Computed values

Within HSE06, a complex of Ge substituting for La and Y substituting for La (Ge(La)–Y(La)) in hexagonal lanthanum oxide (space group P-3m1, no. 164) (charge 0, spin 1/2, about Cs symmetry, nucleus: La with 7 O at 2.37 to 2.83 Å, 3.87 Å from the atom with the most spin, mean of 2 alike) (remark: this charge is never the stable one; the isotropic part lacks core polarization) is found to have a smallest-magnitude principal value of the ¹³⁹La hyperfine tensor of 6.46 MHz, an intermediate-magnitude principal value of the HFC tensor A(¹³⁹La) of 6.65 MHz and a ¹³⁹La A-tensor principal component (largest in magnitude) of 9.97 MHz.